First-principles data

With r2SCAN+rVV10//rev-vdW-DF2, we obtain for the reaction MoH2(EtCp)2(g) + 7 N2H4(g) → Mo(s) + 14 HCN(g) + 17 H2(g) (remark: this method missed its lab check, putting depositions too far uphill) a ΔE_elec of reaction of 20.16 eV, a Δ_rG at 200 °C, p_i = 1 bar for every gas of 0.21 eV, a Δ_rG at 300 °C, p_i = 1 bar for every gas of -3.01 eV and a Δ_rG at 400 °C, p_i = 1 bar for every gas of -6.28 eV.